crystal & symmetry & method & result \\
\hline
LaPt & #63 & r²SCAN & magnetic moment 0.00 μB/atom \\
CrVF8 & #14 & r2SCAN+U & calculated minimum direct band gap 1.65 eV \\
BaFeN3 & #63 & the learned potential PET-OMATPES, at its own relaxed structure and not DFT's & mean atomic volume of the MLFF-optimized structure 14.89 Å3/atom; MLIP formation energy (MLIP-relaxed structures) -0.492 eV per atom; energy relative to competing phases from a machine-learning potential at its own optimized geometries -28 meV atom⁻¹ \\
Cr3Mn3In2 & #123 & r²SCAN & E_form -0.01 eV per atom \\
Ag2ScRuO5 & #2 & r²SCAN & E_form -1.50 eV per atom \\
Ta3O4N & #11 & r²SCAN & E_form -2.44 eV per atom \\
Ni2W3Cl14 & #2 & r2SCAN+U+rVV10 & shear modulus G 7 GPa; Young's modulus 18 GPa \\
Mn3AlO6 & #206 & r2SCAN+U & cell volume per atom 10.0 Å3/atom \\
ScBePS & P3m1 & r2SCAN+rVV10 & calculated bandgap energy 0.74 eV \\
GaGe2Sb & #122 & r2SCAN+rVV10 & cell volume per atom 25.7 Å3/atom \\
Sc2PdGe & P21/m & r²SCAN & B0 103 GPa \\
(001)-oriented Fe9Al13Ge2 surface & #12 & r²SCAN & γ_surf 1.39 J/m2 \\